DFT results

Q: What does HSE06 + transition-state theory with r²SCAN prefactors give for an O vacancy in amorphous In-Ga-Zn oxide (In:Ga:Zn = 3:1:1) (168-atom sample no. 8) (remark: a learned potential made the glass; not checked against measurements)?
A: The E$_{a}$ from an Arrhenius fit of the defect diffusivity over 100–400 °C, charge state +2 is 1.54 eV and the log10 of the diffusion prefactor in cm²/s (charge +2, 100 to 400 °C) is -2.1.

Q: What does DD-PBE0 + transition-state theory with r²SCAN prefactors give for interstitial H in amorphous InGaZnO4 (cooled at 270 K/ps) (168-atom sample no. 2) (remark: a learned potential made the glass; the activation energy is too high, to judge by measurements)?
A: The E$_{a}$ from an Arrhenius fit of the defect diffusivity over 100–400 °C, charge state +1 is 1.52 eV and the log10 of the diffusion prefactor in cm²/s (charge +1, 100 to 400 °C) is -1.1.

Task: estimate the HISS + transition-state theory with r²SCAN prefactors result for hydrogen interstitial (H_i) in amorphous Ga-Zn oxide with Ga:Zn = 5:1 (174-atom cell, configuration 1) (remark: a learned potential made the glass; the activation energy is too high, to judge by measurements).
Answer: E$_{a}$ from an Arrhenius fit of the defect diffusivity over 100–400 °C, charge state +1 1.56 eV and log10 of the diffusion prefactor in cm²/s (charge +1, 100 to 400 °C) -1.0

Task: estimate the DD-PBE0 + transition-state theory with r²SCAN prefactors result for hydrogen interstitial (H_i) in amorphous In-Zn oxide with In:Zn = 2:1 (168-atom cell, configuration 2) (remark: a learned potential made the glass; the activation energy is too high, to judge by measurements).
Answer: E$_{a}$ from an Arrhenius fit of the defect diffusivity over 100–400 °C, charge state +1 1.37 eV and log10 of the diffusion prefactor in cm²/s (charge +1, 100 to 400 °C) -0.6

Q: What does DD-PBE0 + transition-state theory with r²SCAN prefactors give for interstitial H in amorphous In-Ga-Zn oxide (In:Ga:Zn = 2:3:1) (174-atom sample no. 7) (remark: a learned potential made the glass; the activation energy is too high, to judge by measurements)?
A: The E$_{a}$ from an Arrhenius fit of the defect diffusivity over 100–400 °C, charge state +1 is 1.35 eV and the log10 of the diffusion prefactor in cm²/s (charge +1, 100 to 400 °C) is -1.6.

Task: estimate the r²SCAN + transition-state theory result for an O vacancy in amorphous In2O3 (180-atom sample no. 3) (remark: a learned potential made the glass; not checked against measurements).
Answer: E$_{a}$ from an Arrhenius fit of the defect diffusivity over 100–400 °C, charge state +2 1.16 eV and log10 of the diffusion prefactor in cm²/s (charge +2, 100 to 400 °C) -1.8